DFT results

Calculations on NiIr4ZnGa2 (No. 123) with r²SCAN (remark: metallic, and in good metals electrons carry most of the heat) yield a K/G of 2.33, a P-wave velocity V_P of 4.99 km/s, a sound velocity v_T (shear mode) of 2.60 km/s, a mean sound velocity v_m of 2.91 km/s, a Debye temperature (Θ_D) of 365 K and an amorphous limit of the lattice thermal conductivity of 1.0 W/mK.